Simulation summary

The (10-10) surface of Na14Mn2O9 (space group P-3) (ending in Na over NaO) was studied in r2SCAN+U, where its surface energy equals 0.7 J m-2.
Within r2SCAN+U, the copper vanadium oxide Cu2V6O15 (space group P-1) is found to have a formation energy from the elements of -2.1 eV/atom.
Mg on Y's site in YSnF7 (space group P21/c) (in the growth that favours it most) was studied in r2SCAN with HSE06 band edges (remark: further charges may be stable), where its defect formation energy at mid-gap equals 0.90 eV.
A S vacancy in PRuS (space group P2_1/c) (in the growth that favours it most) was studied in r2SCAN with HSE06 band edges, where its defect formation energy at mid-gap equals 3.06 eV.
The (0001) surface plane of CN4Ti5 (space group R-3m) (terminated by half a plane of Ti, with N, Ti, N and Ti beneath) was studied in r²SCAN, where its change in distance of the outermost Ti atoms from the slab midplane on relaxation equals -0.27 Å.
The (100) surface plane of Y-Ni-Ga compound YNiGa4 (space group Cmcm) (YNiGa4-terminated, with YNiGa4 beneath) was studied in r²SCAN, where its change in distance of the outermost Ni atoms from the slab midplane on relaxation equals -0.09 Å and its change in distance of the outermost Y atoms from the slab midplane on relaxation equals -0.02 Å.
A Co substitutional on Mo in yttrium molybdenum oxide Y2Mo4O15 (space group P2_1/c) (site 4e at 0.12 0.1 0.16, in the growth that favours it most) was studied in r2SCAN with HSE06 band edges, where its defect formation energy at mid-gap equals 4.56 eV.
The (001) surface plane of FFeO3Sr2 (space group P4/nmm) (F-terminated, with Sr beneath) was studied in r2SCAN+U, where its direction-averaged surface stress (tensile positive) equals 1.1 N/m.
Within r²SCAN, the (111) surface plane of strontium aluminum tantalum oxide Sr4AlTaO8 (space group Cmmm) (terminated by half a plane of O, with 2 Sr beneath) is found to have a surface energy of 1.1 J m-2.
Within r2SCAN+rVV10, the lead plutonium iodide Pb2PuI6 (space group C2/m) is found to have a theoretical electronic band gap of a single layer of 0.16 eV, a theoretical monolayer minimum same-spin direct bandgap of 0.22 eV and a theoretical monolayer band gap with spin-orbit coupling of 0.00 eV.
Within r2SCAN with HSE06 band edges, a Cl substitutional on O in ordered Zr0.75Ti0.25O2 (space group I-42m) (site 8i at 0.22 0.22 0.41) is found to have a (0/+1) thermodynamic transition level above the valence band edge of 4.30 eV and a (0/+1) thermodynamic transition level below the conduction band edge of 0.83 eV.
The (001) surface plane of Ce-Pd-In compound CePdIn4 (space group Cmcm) (In-terminated, with CePdIn beneath) was studied in r²SCAN, where its vacuum work function equals 3.9 eV.